r2SCAN run on monoclinic ZrO2, vacancy–N complex (V_O–N_O), charge -1, on the O site with 4 Zr at 2.15 to 2.27 Å finished: Bader charge of one Zr atom 1.7 Å from the defect center = 2.36 e, Bader charge of one Zr atom 1.8 Å from the defect center = 2.39 e, Bader charge of one O atom 2.8 Å from the defect center = -1.32 e, O QTAIM charge (single atom, 2.9 Å from the defect centre, lower-valued of 2 site types there) = -1.38 e, net Bader charge of one oxygen atom located 2.9 Å from the center of the defect, for the higher-valued of 2 kinds of site there = -1.30 e, Zr QTAIM charge (single atom, 2.9 Å from the defect centre, lower-valued of 2 site types there) = 2.04 e